compound; case; method; Bader charge on the reacting Ru atom in the transition state [e]; Bader charge on the reacting C atom in the transition state [e]; Bader charge on the reacting H atom in the transition state [e]
bare ruthenium(0001); "reaction Hf(MeCp)2Me2 → C14H19Hf* + H* (by C-H scission; Hf(MeCp)2Me2 = dimethylbis(methylcyclopentadienyl)hafnium) at a full inhibitor layer of aniline (bound by aniline → C6H6N* + ½ H2; 1.9 per nm²), less one molecule per cell,, 1.57 nm² periodic slab model"; r2SCAN+rVV10; 0.07; -0.34; -0.04